crystal & system & functional & remark & thermochemical threshold energy at 0 K [eV] \\
\hline
F⁺ fragment ion production via e⁻ + CF$_{3}$SF$_{5}$ → SF$_{4}$CF$_{3}$ + F⁺ + 2e⁻ in the gas phase & parent molecule: trifluoromethylsulfur pentafluoride & B2GP-PLYP-D3(BJ)//ωB97X-D3(BJ) & not checked against measurements & 21.59 \\
gas-phase dissociative ionization e⁻ + MgCl(NHMe) → MgCl⁺ + NHMe + 2 e⁻ & - & r²SCAN-D4//ωB97X-D3(BJ) & not checked against measurements & 10.63 \\
gas-phase dissociative electron attachment e⁻ + TiCl2(OtBu) → TiCl(OtBu) + Cl⁻ & - & PBE0-D3(BJ)//ωB97X-D3(BJ) & not checked against measurements & 1.22 \\
gas-phase electron-impact dissociative ionization PS + e⁻ → P⁺ + S + 2e⁻ & - & r²SCAN-D4//ωB97X-D3(BJ) & not checked against measurements & 15.17 \\
reaction PdO$_{2}$(g) + e⁻ → PdO⁺(g) + O(g) + 2e⁻ & - & r²SCAN-D4//ωB97X-D3(BJ) & not checked against measurements; a ground state's spin is unsure & 12.03 \\
the gas-phase dissociative ionization e⁻ + SiN → Si⁺ + N + 2 e⁻ & parent molecule: silicon mononitride & PBE0-D3(BJ)//ωB97X-D3(BJ) & not checked against measurements & 12.60 \\
gas-phase dissociative electron attachment e⁻ + ZnEt(OEt) → Zn(OEt)⁻ + C2H5 & - & ωB97M-V//ωB97X-D3(BJ) & not checked against measurements & 1.26 \\
the gas-phase dissociative ionization e⁻ + Mg(EtCp)2 → Mg(EtCp) + EtCp⁺ + 2 e⁻ & - & B2GP-PLYP-D3(BJ)//ωB97X-D3(BJ) & not checked against measurements; a ground state's spin is unsure & 11.26 \\